Calculations on Sc6RuIr5 (space group Cmmm) with DFT-r2SCAN yield a position of the reflectivity dip of 420 nm and a R at the reflectance dip of 32 %.
Calculations on Y12Fe6Ga (space group Im-3) with DFT-r2SCAN yield a cell volume per atom of 24.6 Å3/atom.
Calculations on TlPuCl6 (space group R-3) with r2SCAN+rVV10 yield a mh (∥ ab) of 4.7 m₀ and a mh* (∥ c) of 6.4 m₀.
Calculations on C15 ScCo2 with DFT-r2SCAN yield a net magnetization of 0.70 Bohr magnetons per atom.
Calculations on Ca2MnIr3Si4 (space group P-4m2) with DFT-r2SCAN yield a maximum spin moment within an atomic sphere of 3.11 μ_B.
Calculations on SrScPd2Al4 (space group Amm2) with DFT-r2SCAN yield a shear modulus μ of 37.3 GPa, a Young's modulus of 95.5 GPa, a Poisson's ratio ν of 0.28, a density ρ of 4.87 g/cc, a bulk modulus B of 64.8 GPa and a universal anisotropy index A^U of 1.3.
With DFT-r2SCAN, we obtain for Co5Ir (space group C2/m) a theoretical bandgap of 0.00 eV.
With DFT-r2SCAN, we obtain for Ba2HfTiS6 (space group Fm-3m) a cell volume per atom of 23.6 Å3/atom.
With r2SCAN shifted to the HSE06 gap, we obtain for Sr2ZnRuO5 (space group Cmc21) a theoretical onset energy in excess of the band gap Eg of 0.59 eV, a photon energy at which the direct absorption coefficient reaches 10 μm⁻¹ of 3.18 eV, a linear absorption coefficient (direct transitions, 589 nm) of 0.00 per μm and an ideal solar cell efficiency for a 0.5 μm thick absorber with direct absorption only of 7.4 %.
Calculations on VWRu (space group P4/nmm) with DFT-r2SCAN yield a mean Bader atomic volume of vanadium of 9.4 Å3, a mean Bader atomic volume of tungsten of 16.4 Å3 and a mean Bader atomic volume of ruthenium of 17.1 Å3.
Calculations on NaLi2NpBr6 (space group R3) with r2SCAN+rVV10 yield a formation energy of -1.79 eV per atom.
With r2SCAN+rVV10, we obtain for CdTc2O8 (space group P-3m1) an average electron effective mass of 5.30 m₀.
Calculations on ZnIn2Se4 (space group I-4) with r2SCAN+rVV10 yield an electron effective mass mn* (density of states) of 0.15 m₀, a conduction-band effective DOS at 300 K of 1.4e+18 cm^-3, an energy separation between the two lowest conduction bands of 1.39 eV, a mh* of 0.69 m₀, a density of states effective mass of holes of 1.7 m₀ and a hole effective density of states (Nv) at 300 K of 5.7e+19 cm^-3.
Calculations on Cs3MnH6 (space group Fm-3m) with DFT-r2SCAN yield a Cs 5p electron count per atom (filled states) of 6.0, an occupied Cs 5p band centre relative to EF of -10.75 eV, a Mn 3d electron count per atom (filled states) of 5.3, an occupied Mn 3d band centre relative to EF of -4.30 eV, a H 1s electron count per atom (filled states) of 1.5 and an occupied H 1s band centre relative to EF of -4.21 eV.
With DFT-r2SCAN, we obtain for Sc2Zn3Al (space group Fmmm) a Sc 3d electron count per atom (filled states) of 2.1, an occupied Sc 3d band centre relative to EF of -1.63 eV, a Zn 3d electron count per atom (filled states) of 9.9, an occupied Zn 3d band centre relative to EF of -7.37 eV, an Al 3p electron count per atom (filled states) of 3.2 and an occupied Al 3p band centre relative to EF of -2.54 eV.
With DFT-r2SCAN, we obtain for ScMnAl5 (space group P4/mmm) a cell volume per atom of 16.9 Å3/atom.
With DFT-r2SCAN, we obtain for Sr2Au5Ga3 (space group P-4m2) an interband part of Im ε(ω) at a photon energy of 0.5 eV of 33, an interband part of Im ε(ω) at a photon energy of 0.75 eV of 44, an interband part of Im ε(ω) at a photon energy of 1 eV of 49, an interband part of Im ε(ω) at a photon energy of 1.25 eV of 34, an interband part of Im ε(ω) at a photon energy of 1.5 eV of 24 and an interband part of Im ε(ω) at a photon energy of 2 eV of 16.
With DFT-r2SCAN, we obtain for Zr4TiZn3 (space group P4/mmm) a ⟨μ_spin(Ti)⟩ including induced moments of 2.34 μ_B.
With r2SCAN+U, we obtain for SrCu3O4 (space group Pm-3n) a cell volume per atom of 11.4 Å3/atom.
With DFT-HSE06, we obtain for Rb4B9Se9 (space group P-1) a theoretical bandgap of 3.18 eV.
With DFT-r2SCAN, we obtain for Y2Pt9Al16 (space group Immm) an electronic DOS at the Fermi energy of 0.23 per eV per atom.
Calculations on MFM-300(Sc) (C16H8O10Sc2) with r2SCAN+rVV10 shifted to the HSE06 gap yield an ordinary refractive index at 589 nm of 1.46 and a refractive index nc at 589 nm of 1.63.
With r2SCAN+U, we obtain for RbGaUCl6 (space group P-31c) a shortest U–Cl distance of 2.64 Å, a shortest Ga–Cl distance of 2.99 Å and a shortest Rb–Cl distance of 3.32 Å.
Calculations on La2YS3 (space group I4/mmm) with DFT-r2SCAN yield a width of the energy range where the principal components of Re ε differ in sign of 0.00 eV and a mean ε2 over 800–2500 nm (interband only, no Drude term) of 7.9.
With DFT-r2SCAN, we obtain for ZrAgZnIn (space group Pmmm) a free-carrier plasma frequency of 4.65 eV, a root mean square (RMS) electron velocity on the Fermi surface of 4.88 ×10⁵ m/s, an interconnect figure of merit ρλ of 12.3 ×10⁻¹⁶ Ω m², a lowest plasma frequency ωp of 4.32 eV, a maximum plasma energy ħω_p of 4.82 eV and a ρλ along the most favorable axis of 11.5 ×10⁻¹⁶ Ω m².
With r2SCAN+rVV10, we obtain for ZrF (space group R-3m) a mean ε2 over 800–2500 nm (interband only, no Drude term) of 7.7.
Calculations on La6CN3F2 (space group C2/m) with DFT-r2SCAN yield a mean ε2 over 800–2500 nm (interband only, no Drude term) of 11.
Calculations on Ba(OH)2·H2O (space group Pmc21) with r2SCAN+rVV10 yield a cell volume per atom of 9.9 Å3/atom.
Calculations on Mn5Co3 (space group Cmmm) with DFT-r2SCAN yield an electronic DOS at the Fermi energy of 0.25 per eV per atom.
With r2SCAN+rVV10, we obtain for SrPtBr4 (space group I-4m2) a cell volume per atom of 32.3 Å3/atom.
With DFT-r2SCAN, we obtain for Sc2IrPt3Ge4 (space group P-4m2) a Sc 3d electron count per atom (filled states) of 1.8, an occupied Sc 3d band centre relative to EF of -2.07 eV, a Pt 5d electron count per atom (filled states) of 9.0, an occupied Pt 5d band centre relative to EF of -4.23 eV, an Ir 5d electron count per atom (filled states) of 8.1 and an occupied Ir 5d band centre relative to EF of -3.32 eV.
With r2SCAN+rVV10, we obtain for Sr3Y3MgS8 (space group R-3m) a real part of the dielectric constant at a wavelength of 633 nm of 3.6 and an imaginary part of the dielectric constant at a wavelength of 633 nm of 0.29.